bare m-HfO2(-111) surface, ligand transfer O* + SiF4 → O-SiF3* + F*, which hands F to a top Hf atom (originally bonded to 6 O), surface area of 1.31 nm² per cell / RPBE//r2SCAN+rVV10 (remark: not checked against measurements; a higher saddle may lie on the way; the saddle covers only a later part of the step; the saddle covers only part of the step) / reverse activation barrier, E_a,rev 0.16 eV
silanol-terminated alpha-cristobalite SiO2 (101) surface, 4.9 OH nm⁻², all single silanols, etch step (*O)3Si(OH) + HF(g) + NH3(g) → (*O)3SiF + H2O(g) + NH3(g) (HF replacing OH, with NH3 as the proton's relay), surface area of 1.63 nm² per cell / ωB97M-V//r2SCAN+rVV10 (remark: r2SCAN+rVV10 missed its lab check on barriers; a higher saddle may lie on the way; the saddle covers only a later part of the step; the saddle covers only part of the step) / reverse reaction barrier with the products still adsorbed 0.68 eV
bare anatase TiO2(101), reaction Zr(NMe2)4 → Zr(NMe2)3* + NMe2* (dissociative adsorption), 1.16 nm² cell / HSE06-D3(BJ)//r2SCAN+rVV10 (remark: r2SCAN+rVV10 missed its lab check on barriers; a higher saddle may lie on the way; crowded by its periodic images; the saddle covers only a later part of the step; the saddle covers only part of the step) / activation energy of the backward reaction 0.04 eV
SiO2 on Si0.5Ge0.5(001) strained to Si, Si dangling bond (backed by two Si and one Ge, a centre of the Pb family) near the interface, 0.9 Å into the Si0.5Ge0.5 from interface 1, total charge 0, reaction: Si• + HF → Si-F + H / r²SCAN (remark: one path at one site in one model; the released atom ends up bonded, not free; an end point may not be fully relaxed; more than one step, with one saddle converged; the path dips below its end; not checked against measurements) / reverse energy barrier 1.38 eV
SiO2 on (001) silicon, Si dangling bond (backed by three Si, a centre of the Pb family) near the interface, 0.9 Å into the Si from interface 1, total charge 0, reaction: Si• + H2 → Si-H + H / HISS (remark: one path at one site in one model; the released atom ends up bonded, not free; the products have a lower arrangement; the same calculation in HSE06 missed its lab check) / reverse energy barrier 0.61 eV / ΔE = E_final − E_initial 0.05 eV
•Ga≡N3 defect near the interface of SiO2 on polar-face Al0.25Ga0.75N, 0.6 Å into the Al0.25Ga0.75N from interface 1, the metal face, (0001), of Al0.25Ga0.75N against SiO2, total charge 0, reaction: among the atoms of Ga-H + HF, a step that breaks Ga-H and F-H and forms Al-F and H-H / RPBE (remark: one path at one site in one model; a more direct path may be much lower; an end point may not be fully relaxed; not checked against measurements) / reverse energy barrier 0.78 eV
Si(111) with one Cl on each top Si atom, etch step F(g) → F (on the site's own Si), with none of the surface's bonds parted (the first reaction of F• near the Si-Si back bond of (*Si)3SiCl), surface area of 1.15 nm² per cell / r2SCAN+rVV10 (remark: this method missed its lab check on barriers; another bond may react more easily; its electronic state is in doubt; semilocal DFT tends to lower or remove radicals' barriers; the etchant has already bound at the start; the saddle covers only part of the step; the saddle may be that of another motion) / reverse activation barrier, E_a,rev 0.39 eV
a-Si3N4 (NH2 areal density = 4.3 nm⁻², NH areal density = 4.3 nm⁻²), etch step (*N)3Si(NH2) + HCl(g) → (*N)3SiCl + NH3(g) (HCl replacing NH2), Si site with initial Si-N bond lengths of 1.72, 1.75, 1.77 and 1.77 Å, cleavage of the 1.72 Å bond, 1.16 nm² surface cell / r2SCAN+rVV10 (remark: this method missed its lab check on barriers; a higher saddle may lie on the way; its edge-sharing tetrahedra may be unusually reactive; one patch of a glass that a learned potential made; one site of one small amorphous model; the saddle covers only a later part of the step; the saddle covers only part of the step; the surface is metastable, as it has a lower form) / E(TS) − E(adsorbed products) 1.46 eV
Si dangling bond (Si₂Ge back-bonds) near the interface of HfO2/SiO2 with Si0.75Ge0.25(001) strained to the Si lattice, 0.4 Å into the Si0.75Ge0.25 from interface 1, the upper (001) face of Si0.75Ge0.25 against SiO2, total charge 0, reaction: Si-H + H2O → Si-OH + H2 / r2SCAN+rVV10 (remark: one path at one site in one model; more than one step, with one saddle converged; the products have a lower arrangement; not checked against measurements) / reverse energy barrier 1.46 eV
Si dangling bond back-bonded to three O atoms near the interface of SiO2 on Si0.75Ge0.25(001) strained to Si, 3.6 Å into the amorphous SiO2 from interface 2, total charge 0, reaction: Si• + H2O → Si-OH + H / r2SCAN+rVV10 (remark: one path at one site in one model; the bonds that change differ from those named; the released atom ends up bonded, not free; more than one step, with one saddle converged; not checked against measurements) / reverse energy barrier 1.91 eV
Ge dangling bond back-bonded to three Ge atoms near the GeO2/Ge(001) interface, 1.5 Å into the Ge from interface 2, total charge 0, reaction: Ge• + NH3 → Ge-NH2 + H / RPBE (remark: one path at one site in one model; the bonds that change differ from those named; the released atom ends up bonded, not free; an end point may not be fully relaxed; may include a change elsewhere in the stack; not checked against measurements) / reverse energy barrier 0.90 eV
Cl-terminated Ge(111) (one Cl per surface Ge atom), etch step F(g) → F (on the site's own Ge), with none of the surface's bonds parted (the first reaction of F• near the Ge-Ge back bond of (*Ge)3GeCl), simulation cell of 1.25 nm² / RPBE//r2SCAN+rVV10 (remark: r2SCAN+rVV10 missed its lab check on barriers; a barrierless path may exist; a state is metallic, and so sensitive to the k-mesh; another bond may react more easily; semilocal DFT tends to lower or remove radicals' barriers; the etchant has already bound at the start; the saddle covers only part of the step; the saddle may be that of another motion) / reverse activation barrier 0.05 eV
Cl-covered Si0.5Ge0.5(100) surface (2×1, 1 Cl on each dimer atom), etch step (*Si)GeCl3 → *SiCl + GeCl2(g) (GeCl2 leaving; once the site has reacted with 2 Cl2), at the Ge that starts bonded to Cl at 2.18, Cl at 2.18, Cl at 2.20, Cl at 2.77 and Si at 2.53 Å, whose 2.18 Å bond breaks, whose 2.53 Å bond breaks, 1.22 nm² cell / r2SCAN+rVV10 (remark: this method missed its lab check on barriers; a lower path may exist; includes the strain of a crowded layer; may include the relief of strain in an etched pit; one random arrangement of the alloy; other bonds change too) / E(TS) − E(adsorbed products) 0.98 eV
Ta(110) surface, no adsorbates or surface termination groups, reaction C5H5* + H* → CpH (ligand's removal by adsorbed hydrogen; following CpH → C5H5* + H*), A = 1.23 nm² per surface cell / rev-vdW-DF2//r2SCAN+rVV10 (remark: not checked against measurements; its electronic state is in doubt) / reverse activation barrier measured from the adsorbed final state 0.15 eV
H-terminated AlN(0001), reaction H2O(g) + H* → OH* + H2(g) (exchange with a surface group; the molecule's H atom bonds to the surface group's H atom, and the rest of the molecule stays on the surface) at a surface Al atom, three-quarters of the surface atoms H-terminated, A = 1.00 nm² per cell / rev-vdW-DF2//r2SCAN+rVV10 (remark: not checked against measurements; a higher saddle may lie on the way; the saddle covers only a later part of the step; the saddle covers only part of the step; the saddle may be that of another motion) / reverse activation barrier measured from the adsorbed final state 0.10 eV
an O vacancy near the interface of HfSiO4 on Si(001), 0.4 Å into the amorphous HfSiO4 from interface 1, the upper (001) face of Si against HfSiO4, total charge +2, reaction: H in the O vacancy + H on a nearby anion → the vacancy + H2 / HSE (remark: one path at one site in one model; not checked against measurements) / reverse energy barrier 0.65 eV